Computed values

1. Na3TaF8 in C2/c, +1% biaxial strain in the (100) plane: DFT-r2SCAN energy relative to the unstrained cell 0.301 meV/atom, mean in-plane stress, positive in tension 0.799 GPa
2. double perovskite UMgBa2O6, +1% isotropic strain within the (111) plane: r²SCAN+SOC energy relative to the unstrained cell 2.113 meV/atom, mean in-plane stress, positive in tension 2.267 GPa
3. rhombohedral Zn5Cd3Se4Te4 in R3m, uniaxial strain ε = -0.75% along [0001]: PET-OMAD-S (machine-learned potential) energy relative to the unstrained cell 0.331 meV/atom, uniaxial stress, positive in tension -0.537 GPa
4. cubic VCsN2 in Fd-3m, uniaxial strain ε = +0.5% along [110]: DFT-r2SCAN energy relative to the unstrained cell 0.157 meV/atom, uniaxial stress, positive in tension 0.675 GPa
5. trigonal MoSiGe in P3212, -0.75% isotropic strain within the (11-20) plane: PET-MAD-S 1.6 (machine-learned potential) energy relative to the unstrained cell 2.145 meV/atom, mean in-plane stress, positive in tension -3.249 GPa
6. Sr3Ru2O7 in I4/mmm, +2% biaxial strain in the (110) plane, other dimensions held: MACE-MPA-0 (machine-learned potential) energy relative to the unstrained cell 9.872 meV/atom, mean in-plane stress, positive in tension 5.559 GPa
7. orthorhombic CuCaO2 in Cmmm, uniaxial strain ε = +0.5% along [001]: SevenNet-l3i5 (machine-learned potential) energy relative to the unstrained cell 0.161 meV/atom, uniaxial stress, positive in tension 0.848 GPa
8. double perovskite YBa2SbO6, shear strain of +2.25% between the [110] and [001] directions: DFT-PBEsol energy relative to the unstrained cell 1.736 meV/atom, shear stress 1.671 GPa
9. WAlO4 in C2/m, +1.2% biaxial strain in the (001) plane: DFT-r2SCAN energy relative to the unstrained cell 3.646 meV/atom, mean in-plane stress, positive in tension 5.112 GPa
10. monoclinic Zr4PSe5 in C2/m, biaxially strained by +2.4% in the (001) plane, cell otherwise fixed: DFT-HSE06 energy relative to the unstrained cell 14.23 meV/atom, mean in-plane stress, positive in tension 3.898 GPa
11. Ta3VCo2 in Fmm2, +0.5% uniaxial strain along [001]: MACE-MPA-0 (machine-learned potential) energy relative to the unstrained cell 0.234 meV/atom, uniaxial stress, positive in tension 0.995 GPa
12. monoclinic Si2CGe in Cm, biaxially strained by +1.5% in the (001) plane, cell otherwise fixed: DFT-r2SCAN (remark: doubtful) energy relative to the unstrained cell 5.906 meV/atom
13. cubic Ni4LaMg in F-43m, +3% isotropic strain within the (001) plane: PET-OMAD-S (machine-learned potential) energy relative to the unstrained cell 11.38 meV/atom, mean in-plane stress, positive in tension 4.035 GPa
14. tetragonal AlIn3As2Sb2 in P-4m2, uniaxial strain ε = +2.4% along [100]: DFT-PBEsol energy relative to the unstrained cell 2.965 meV/atom, uniaxial stress, positive in tension 1.499 GPa
15. tetragonal Ni8MoV in P4/m, uniaxial strain ε = +1.6% along [100]: PET-OMat-S (machine-learned potential) energy relative to the unstrained cell 1.476 meV/atom, uniaxial stress, positive in tension 2.644 GPa
16. hexagonal CaSb in P63/mmc, +1.5% isotropic strain within the (0001) plane: LAK (remark: doubtful: the k-mesh, or the interpolation on it, may be too coarse) energy relative to the unstrained cell 4.274 meV/atom, mean in-plane stress, positive in tension 1.179 GPa
17. tetragonal SnZrSi2O8 in I-4, +3% isotropic strain within the (001) plane: rigid-ion Morse (force field) energy relative to the unstrained cell 28.06 meV/atom, mean in-plane stress, positive in tension 13.87 GPa
18. tetragonal TaP in I41md, -3% isotropic strain within the (100) plane: DFT-PBEsol energy relative to the unstrained cell 30.56 meV/atom, mean in-plane stress, positive in tension -10.80 GPa
19. cubic WS3 in Pm-3m, uniaxial strain ε = -0.5% along [111]: GFN1-xTB (tight binding) (remark: doubtful: the k-mesh, or the interpolation on it, may be too coarse) energy relative to the unstrained cell 0.136 meV/atom, uniaxial stress, positive in tension -0.359 GPa
20. cubic HgTe in F-43m, -1% isotropic strain within the (110) plane: DFT (LDA) energy relative to the unstrained cell 1.508 meV/atom, mean in-plane stress, positive in tension -0.717 GPa
21. In2Te in Fmm2, +1.8% shear strain between [100] and [010]: PET-MAD-S 1.6 (machine-learned potential) energy relative to the unstrained cell 0.712 meV/atom, shear stress 0.401 GPa
22. rhombohedral Ni2AgIO6 in R3, +2% isotropic strain within the (0001) plane: PET-OMat-S (machine-learned potential) (remark: not the ground state) energy relative to the unstrained cell 6.948 meV/atom, mean in-plane stress, positive in tension 4.565 GPa
23. monoclinic Ga4CaO7 in C2/c, uniaxial strain ε = +2.4% along [100]: DFT-PBEsol energy relative to the unstrained cell 2.066 meV/atom, uniaxial stress, positive in tension 2.196 GPa
24. rhombohedral ULi6O6 in R-3m, uniaxial [1-100] strain of +3%, laterally clamped: MACE-MPA-0 (machine-learned potential) energy relative to the unstrained cell 5.285 meV/atom, uniaxial stress, positive in tension 4.643 GPa
25. monoclinic Al5BNP3As2 in Pm, +2% isotropic strain within the (100) plane: PET-MAD-S 1.6 (machine-learned potential) energy relative to the unstrained cell 8.266 meV/atom, mean in-plane stress, positive in tension 3.656 GPa
26. cubic perovskite SrSiO3, -1% isotropic strain within the (001) plane: PET-OMAD-S (machine-learned potential) energy relative to the unstrained cell 2.203 meV/atom, mean in-plane stress, positive in tension -3.651 GPa
27. monoclinic Ga2AlMn3Sc6C3 in C2/m, uniaxial [100] strain of -2.4%, laterally clamped: MACE-MPA-0 (machine-learned potential) energy relative to the unstrained cell 4.619 meV/atom, uniaxial stress, positive in tension -4.151 GPa
28. Ca2H3Br in P-3m1, +1.6% uniaxial strain along [0001], other dimensions held: DFT-PBEsol energy relative to the unstrained cell 0.982 meV/atom, uniaxial stress, positive in tension 1.347 GPa
29. wurtzite InN in P63mc, +2.25% biaxial strain in the (0001) plane, other dimensions held: PET-OMat-S (machine-learned potential) energy relative to the unstrained cell 13.63 meV/atom, mean in-plane stress, positive in tension 5.844 GPa
30. orthorhombic IrW in Cmmm, shear strain of +4.5% between the [001] and [100] directions: MACE-MPA-0 (machine-learned potential) energy relative to the unstrained cell 15.79 meV/atom, shear stress 7.235 GPa
31. tetragonal ZnMg2Se2Te in I-4m2, shear strain of +2.25% between the [100] and [001] directions: PET-MAD-S 1.6 (machine-learned potential) energy relative to the unstrained cell 1.298 meV/atom, shear stress 0.620 GPa
32. Mn3Cr5Fe3Si5 in R3m, +3% biaxial strain in the (0001) plane, other dimensions held: PET-OMat-S (machine-learned potential) energy relative to the unstrained cell 24.53 meV/atom, mean in-plane stress, positive in tension 10.90 GPa